F substituting for O at the 180° domain wall on (100) in tetragonal BaTiO3, film lattice parameters a and b pinned to SrTiO3, defect charge +1, on site (0.5, 0.5, 0) of the non-polar prototype cell, one defect in every 65 Å² of wall plane, wall held planar throughout its motion | r2SCAN+rVV10 (remark: not checked against measurements; the defect partly reverses its neighbours; uncorrected for its images' field, which can attract the wall) | barrier for the wall to step through the defect (easier direction) 0.157 eV | barrier for the wall to step through the defect (harder direction) 0.157 eV | highest overall climb for the wall to pass the defect (easier direction) 0.352 eV | highest overall climb for the wall to pass the defect (harder direction) 0.352 eV
Ce impurity replacing Zr at the 180° DW on (010) in the polar o-phase (Pca2_1) of ZrO2, DW type: locally Pbca with tetragonal pattern inverted and no polar-layer offset, charge: 0, defect position in nonpolar parent cell: (0, 0, 0), DW area per defect: 54 Å², DW motion: O through the cation plane | r2SCAN on r2SCAN+rVV10 geometries (remark: not checked against measurements) | barrier for the wall to step through the defect (easier direction) 0.762 eV | barrier for the wall to step through the defect (harder direction) 0.802 eV | highest overall climb for the wall to pass the defect (easier direction) 0.785 eV | highest overall climb for the wall to pass the defect (harder direction) 0.802 eV | barrier for the same area of wall without the defect 0.688 eV